Computed values

Calculations on trigonal Ti9Zn3CN2 (P-3m1) with hybrid DFT (HSE06) (remark: doubtful: it includes the strain energy of another functional's geometry) yield a ΔE_mix vs. Pm-3m Ti3ZnN and Pm-3m Ti3ZnC of -1.208 meV atom⁻¹.